DFT results

Formula & Symmetry & Case & observed & Functional & Result \\
\hline
Heusler Cu$_2$InLa & - & (110)-oriented surface, 9.6 Å film & - & r2SCAN meta-GGA & surface formation energy 1.0 J/m² \\
In2SbP & P-4m2 & - & - & DFT-LDA & theoretical bandgap 0.0 eV \\
AgAuF$_4$ & I4/mcm & - & - & PBEsol+D3(BJ) & theoretical bandgap 0.5 eV \\
Pd4Se4TeS3 & P1 & - & - & DFT (PBEsol) & formation energy from the elements -0.3 eV atom⁻¹ \\
ordered In$_{0.625}$Ga$_{0.375}$Se$_{0.625}$S$_{0.375}$ & P1 & V$_{Se}^{×}$ center (site 4 of 5), 32-atom cell, from the pure elements & - & PET-OMat-S+D3(BJ) (machine-learned potential) & formation enthalpy 2.6 eV \\
LiRbS & P4/nmm & (100)-oriented surface, 10.9 Å film & - & HSE06@PBE & electron affinity 1.4 eV \\
ordered Ba$_{0.5}$Sr$_{0.5}$TiO$_3$ & Amm2 & - & - & SevenNet-0+D3(BJ) (machine-learned potential) & formation energy from the elements -3.2 eV atom⁻¹ \\
1T-PtTe$_2$ & - & - & a = 4.026, c = 5.221 Å (Cd(OH)2 type, 293 K, X-ray powder diffraction) & PBE+D3(BJ) & a 4.051 Å; unit cell dimension c 5.079 Å \\